Calculated properties

InGaZnO$_4$ quenched into the amorphous state at 3 K ps⁻¹, In atom (neighbours O at 2.11, 2.12, 2.22, 2.24 and 2.29 Å; nearest metal Zn at 3.00 Å; 4.64 Å from the defect) at an O vacancy (charge +1; the missing O was bonded to 1 In, 1 Ga and 2 Zn; nearest metals Ga at 1.9 Å, Zn at 2.0 Å, Zn at 2.3 Å, In at 2.5 Å and Zn at 3.0 Å)
functional: HSE06 on r²SCAN geometries
remark: not checked against measurements; a learned potential made the glass; this method's Ga and In couplings were 30 to 70% too small in two measured radicals; the isotropic part lacks core polarization; this form is never the stable one in HSE06
a$_{iso}$(¹¹⁵In): 176 MHz
¹¹⁵In hyperfine coupling tensor principal component (smallest in magnitude): 172 MHz
¹¹⁵In A-tensor principal value (middle by absolute value): 172 MHz
¹¹⁵In hyperfine coupling tensor principal component (largest in magnitude): 185 MHz

amorphous In-Ga-Zn oxide (In:Ga:Zn = 2:1:1), In atom (neighbours O at 2.13, 2.16, 2.16, 2.19, 2.22 and 2.27 Å; nearest metal In at 3.08 Å; 3.82 Å from the defect) at an O vacancy (charge +1; the missing O was bonded to 2 In and 2 Zn; nearest metals Zn at 2.2 Å, In at 2.2 Å, In at 2.3 Å, Zn at 2.5 Å and Zn at 3.5 Å)
functional: DFT (r2SCAN)
remark: not checked against measurements; a learned potential made the glass; it may ionize in a larger cell; this method's Ga and In couplings were 30 to 70% too small in two measured radicals; the isotropic part lacks core polarization; this form is never the stable one in HSE06
a$_{iso}$(¹¹⁵In): 103 MHz
¹¹⁵In hyperfine coupling tensor principal component (smallest in magnitude): 102 MHz
¹¹⁵In A-tensor principal value (middle by absolute value): 103 MHz
¹¹⁵In hyperfine coupling tensor principal component (largest in magnitude): 103 MHz